First-principles data

vdW-DF-cx run on InSbTe3 (Cm) (remark: doubtful: it includes the strain energy of another functional's geometry) finished: energy relative to the P-1 order = 3.024 meV/atom